GGA-PBEsol run on AlNi, film, in (110) orientation,, about 12 Å thick, with Fe for the outermost Al finished: net spin moment = 0.60 μB per atom
PBE+rVV10L run on SrBaO2 (110) surface (No. 123), 5.4 Å film finished: EA = 1.38 eV
HSE06@PBE run on Ga2PAs, film, in (100) orientation,, about 8 Å thick ({11-20} on the underlying hexagonal axes), with Sb for the outermost As finished: computed band gap = 2.00 eV
PBE+D3(BJ) run on PtTiSe2Te2 (No. 156), two-dimensional structure, 1 layer (remark: doubtful) finished: work function φ = 4.94 eV
GGA-PBEsol run on TlBiTe2, (11-20) film, about 11 Å thick, with Sb for the outermost Bi (remark: doubtful: the gap is so narrow that the bands may be crossed or inverted) finished: computed lowest direct bandgap = 0.261 eV
r²SCAN run on alpha-VSO5 (P4/n), neutral H interstitial, 28-atom cell (remark: doubtful: two programs disagree under PBEsol) finished: maximum local spin moment = 1.806 μ_B
GGA-PBE run on Sn3TiO8 (No. 21), Sb at the Sn position (Sb_Sn) (site 2 of 2), 11.1% Sb finished: computed widest DOS gap near the Fermi level EF = 2.018 eV, computed electronic gap between occupied and empty levels = 0.000 eV
r²SCAN run on Ni3Co3FeMn (No. 115), Cu at the Co position (Cu_Co) (next to 4 Co, 4 Fe and 4 Ni), 16.7% Cu finished: mean density of states in a window of roughly ±0.4 eV centred on EF = 0.689 states/eV per atom, spin polarization near the Fermi level = -51.76 %, M_tot per cell = 25.21 μ_B, maximum local spin moment = 3.472 μ_B